{"compound": "Mg3WN3(001) slab", "space_group": "Cmcm", "system": "film 4.4 angstroms in thickness", "method": "HSE", "ionization potential [eV]": 3.09}
{"compound": "NiCu2Al2", "system": "(0001) slab, around 10 Å in thickness, indices relative to the ordered structure's axes, outermost Al exchanged for In", "method": "HSE12s", "calculated bandgap energy [eV]": 0.00}
{"compound": "InAl3B2P6", "space_group": "P3m1", "system": "v_P⁰ (site 6 of 6), 36-atom supercell", "method": "GGA-PBEsol", "calculated energy gap between occupied and unoccupied states [eV]": 0.073}
{"compound": "YNi2SiP", "space_group": "I4mm", "method": "r²SCAN", "average DOS within approximately ±0.4 eV of the Fermi level [states/eV per atom]": 0.458}
{"compound": "MnCoZn2(100) slab", "space_group": "I4/mmm", "system": "film 3.6 angstroms in thickness", "method": "GGA-PBEsol", "average DOS within approximately ±0.2 eV of the Fermi level [states/eV per atom]": 0.502, "DOS spin polarization near EF [%]": -36.97, "largest atomic spin magnetic moment [μB]": 3.377}
{"compound": "DyHg(110) slab", "space_group": "Pm-3m", "system": "film 5.2 angstroms in thickness", "method": "GGA-PBEsol", "mean distance to the closest neighbouring atom [angstrom]": 3.097, "separation of the film's two opposite outermost atomic planes [angstrom]": 2.672, "shortest interatomic distance [angstrom]": 3.097}
{"compound": "MgPd4As2", "space_group": "P1", "system": "v_Mg⁰ (12-fold site), 28-atom supercell, referenced to the pure elements", "method": "r²SCAN", "remark": "doubtful: it includes the strain energy of another functional's geometry", "formation enthalpy [eV]": 1.65}
{"compound": "KCaP", "space_group": "P4/nmm", "method": "MACE-MPA-0 (machine-learned potential)", "cell volume per atom [Å3/atom]": 30.8}
{"compound": "FeCo8Ni3", "space_group": "P-31m", "method": "r²SCAN", "unit-cell edge length a [angstrom]": 4.292, "lattice parameter c [angstrom]": 8.096}
{"compound": "La8Rh5Ag", "space_group": "I-4", "system": "Pd_Rh (site 2 of 2), substitution level 1/10", "method": "rev-vdW-DF2", "average DOS within approximately ±0.4 eV of the Fermi level [states/eV per atom]": 0.690}
{"compound": "Sr3Ta4O12", "space_group": "Im-3", "system": "neutral O interstitial, 38-atom cell, from the pure elements", "method": "r²SCAN", "formation enthalpy [eV]": -2.30}
{"compound": "InCdTiCl6(11-20) slab", "space_group": "P312", "system": "film 6.6 angstroms in thickness", "method": "HSE", "E_vac − E_CBM [eV]": 3.45}
{"compound": "CaY2In9", "space_group": "P4/mmm", "method": "r2SCAN+rVV10", "average DOS within approximately ±0.4 eV of the Fermi level [states/eV per atom]": 0.422}
{"compound": "Au4In2Sb", "space_group": "R-3m", "system": "(11-20) surface, 5.4 Å film", "method": "HSE", "remark": "doubtful", "average DOS within approximately ±0.2 eV of the Fermi level [states/eV per atom]": 0.295}
{"compound": "A15 Mo3Pt", "space_group": "Pm-3n", "system": "Ni_Mo, substitution level 1/24", "method": "GGA-PBEsol", "substitutional energy [eV]": 0.38}
{"compound": "B2CS", "space_group": "I-42d", "system": "In_B, substitution level 1/32", "method": "r²SCAN", "unit-cell edge length a [angstrom]": 4.203, "lattice parameter c [angstrom]": 8.283, "mean dopant-site bond length (CN = 2) [angstrom]": 2.027, "change in average atomic volume [%]": 3.641}
{"compound": "Zr6CoSn2", "space_group": "P-62m", "system": "Sc_Zr (13-fold site), substitution level 1/18", "method": "r²SCAN", "substitutional energy [eV]": -0.02}
{"compound": "SrAu2Ga2", "space_group": "P4/nmm", "system": "C_i⁰, 30-atom supercell", "method": "optB88-vdW", "average DOS within approximately ±0.4 eV of the Fermi level [states/eV per atom]": 0.398}
{"compound": "CeRuAsO", "space_group": "P4/nmm", "method": "GGA-PBEsol", "DOS spin polarization near EF [%]": 65.17, "largest atomic spin magnetic moment [μB]": 0.508}
{"compound": "4Ha-tantalum diselenide", "system": "Re_Ta (site 3 of 3), substitution level 1/12", "method": "r2SCAN+D3(BJ)", "unit-cell edge length a [angstrom]": 3.428, "lattice parameter c [angstrom]": 25.68, "mean dopant-site bond length (CN = 6) [angstrom]": 2.535, "change in average atomic volume [%]": -0.990}
{"compound": "Hf6VAs2", "space_group": "P31m", "system": "Zr_Hf (12-fold site), substitution level 1/18", "method": "DFT-LDA", "average DOS within approximately ±0.4 eV of the Fermi level [states/eV per atom]": 0.778}
{"compound": "Nb4N5", "space_group": "I4/m", "system": "C_N (5-fold site), substitution level 1/20", "method": "HSE", "substitutional energy [eV]": 1.52}
{"compound": "Ba3LaO4", "space_group": "I4/mmm", "method": "r²SCAN", "E_form [eV/atom]": -2.82}
{"compound": "diniobium carbide (Nb2C)", "space_group": "P-3m1", "measured": "NbC0.5 (alloy, orthorhombic): band gap = 0 eV (a metal, no gap)", "method": "HSE", "calculated bandgap energy [eV]": 0.00}